Calculated properties

Within PBEsol, Ge<sub>2</sub>N<sub>2</sub>O [Cmc2<sub>1</sub>, No. 36] (+1.6% equibiaxial strain in (001), other strain components zero) is found to have a static dielectric constant of 8.
Within PBEsol, BiYS<sub>3</sub> [P2<sub>1</sub>/m, No. 11] (remark: doubtful) is found to have a static dielectric constant of 27.
Within r2SCAN+D3(BJ), NaLi2AcP2 [P-3m1] is found to have a static dielectric constant of 21.
Within r²SCAN, MgBaB2O5 [C2, #5] is found to have a static dielectric constant of 8.